First-principles data

According to DFT-r2SCAN, NbMoAl6 [Cmmm] has a density of 4.76 g/cm³, an energy above competing phases of 28 meV/atom, a cohesive energy of 4.59 eV/atom and a states at Fermi level of 0.35 per eV per atom. At the DFT-r2SCAN level, AlAs₂Ca₂CuSe [P2/m, No. 10] shows a volume of 21.7 Å³ per atom. At the DFT-r2SCAN level, the (12-32) surface of Sr3CaHfO6 [R-3c] shows a surface energy of 1.16 J/m². According to DFT-PBEsol, Fe₃SbTi₂ [P-3m1, No. 164] has a bulk modulus of 206 GPa. At the DFT-r2SCAN level, Ba₂Cu₁₃La₂ [R-3m, No. 166] (remark: the magnetic order is undecided) shows a largest atomic moment of 0.04 μB, a magnetisation of 0.02 T and a size of the spin polarisation at Fermi level of 4 %. At the HSE06 with spin-orbit coupling where it matters, at 300 K level, chalcopyrite cadmium silicon arsenide shows a density-of-states mass of the holes in HSE06 of 0.29 mₑ. According to DFT-r2SCAN, In₅Ni₂Zr₄(1 0 -1) surface [P2/m, No. 10] (without spin polarization) has a work function of 4.47 eV. According to r2SCAN+rVV10, CsLiCu2S4 [I-42m] has a density of 3.77 g/cm³, an energy above competing phases of 102 meV/atom and a cohesive energy of 3.53 eV/atom. At the DFT-r2SCAN level, GeO (germanium(II) oxide) [P2₁2₁2₁, No. 19] shows a bulk modulus of 30 GPa. According to QSGW, HgK₂Se [Fm-3m, No. 225] has a least direct gap by QSGW of 3.63 eV. At the r2SCAN+rVV10 level, Cl₈RbZr₈ [R-3m, No. 166] shows a net moment of 0.00 μB per atom. According to DFT-r2SCAN, CrInS₂ [P2/c, No. 13] has a net moment of 0.00 μB per atom.